First-principles data

At the PBEsol level, the (010) surface of orthorhombic aluminium niobate (AlNbO₄) (space group P2₁2₁2, #18) (slab thickness = 7.4 Å) shows an electron affinity of 4.1 eV.
At the HSE06 level, the (001) surface of orthorhombic MgNiO₃ (space group Pnma, #62) (slab thickness = 9.7 Å) shows an electron affinity of 5.9 eV.
According to r2SCAN, the (010) surface of orthorhombic Cs₂NiPo₂ (space group Immm, #71) (slab thickness = 8.4 Å) has an electron affinity of 2.6 eV.
At the PBEsol level, the (001) surface of monoclinic SrSnS₂ (space group P2₁/m, #11) (slab thickness = 11.8 Å) shows an electron affinity of 2.2 eV.
According to PBEsol+U, the (001) surface of orthorhombic UPO₄Cl (space group Cmcm, #63) (slab thickness = 7.0 Å) has an electron affinity of 3.6 eV.
At the HSE06 level, the (010) surface of orthorhombic magnesium cyanamide (MgCN₂) (space group Pnma, #62) (slab thickness = 4.9 Å) shows an electron affinity of 1.6 eV.
At the PBEsol level, a two-dimensional crystal of TeAsCl (remark: doubtful) shows an electron affinity of 5.1 eV.
At the PBEsol level, the (010) surface of BaZnO2 (space group Pna21) (11.0 Å film) shows an electron affinity of 1.6 eV.
According to GAM, the (100) surface of monoclinic CoVS₃ (space group P2₁/m, #11) (slab thickness = 11.6 Å) has an electron affinity of 5.6 eV.
According to PBEsol, the (100) surface of tetragonal K₂MnI₅ (space group I4mm, #107) (slab thickness = 4.2 Å) has an electron affinity of 5.0 eV.
According to HSE12, the (11-20) surface of rhombohedral potassium calcium bromide (KCaBr₃) (space group R-3, #148) (slab thickness = 7.6 Å) has an electron affinity of 2.0 eV.
According to PBEsol, the (100) surface of monoclinic AlB₅N₆ (space group C2, #5) (slab thickness = 11.9 Å) (remark: doubtful: the cell isn't fully relaxed) has an electron affinity of 4.8 eV.
At the SCAN+rVV10 level, the (010) surface of triclinic InGa₃PSb₃ (space group P1, #1) (slab thickness = 10.7 Å) shows an electron affinity of 4.1 eV.
At the SOGGA level, the (001) surface of orthorhombic lutetium(III) telluride (Lu₂Te₃) (space group Fddd, #70) (slab thickness = 6.3 Å) shows an electron affinity of 3.7 eV.
At the LDA level, a two-dimensional crystal of monoclinic Sn₄PtS₉Se (space group Cm, #8) (number of layers: 1) (remark: doubtful) shows an electron affinity of 5.2 eV.
According to HISS, the (100) surface of tetragonal Cs₄RuO₄ (space group I4/m, #87) (slab thickness = 12.8 Å) (remark: not the ground state) has an electron affinity of 0.9 eV.